When Ta2O5 (space group Pbam) is calculated with PBE, the ΔE relative to Pmmn is 60.30 meV/atom.